DFT results

DFT-HSE06 gives ordered Mg$_{0.9375}$Cd$_{0.0625}$O [R$\bar{3}$m, rhombohedral] a calculated E$_{g}$^SOC of 4.20 eV, a density of 4.00 g cm⁻³ and an E$_{hull}$ (compound itself excluded from the hull) of 15 meV per atom.

r2SCAN+rVV10 gives MgSc$_{4}$Cl [P$\bar{6}$m2, hexagonal] a calculated electronic band gap of 0.00 eV.

DFT-r2SCAN gives a (3 1 0)-oriented Ru$_{2}$VSc surface [P4/mmm, tetragonal] a work function of 3.75 eV.

DFT-HSE06 gives SnCd$_{6}$O$_{8}$ [Fm$\bar{3}$m, cubic] a net magnetic moment μ of 0.00 μB per atom.

DFT-PBEsol gives HgAg [Pmma, orthorhombic] a modulus of elasticity in shear of 19 GPa and a Young's modulus of elasticity of 53 GPa.

r2SCAN+rVV10 gives BiLiNa$_{2}$O$_{4}$ [P$\bar{1}$, triclinic] a density of 5.58 g cm⁻³ and a cohesive energy of the solid of 3.83 eV per atom.

DFT-r2SCAN predicts that CaGa [I41/amd] has a density of 3.49 g cm⁻³, an E$_{hull}$ (compound itself excluded from the hull) of 8 meV per atom, a cohesive energy of the solid of 3.00 eV per atom and a DOS at E$_{F}$ of 0.76 per eV per atom.

DFT-r2SCAN predicts that InTlS$_{2}$ [R$\bar{3}$m, rhombohedral] has a net magnetic moment μ of 0.00 μB per atom.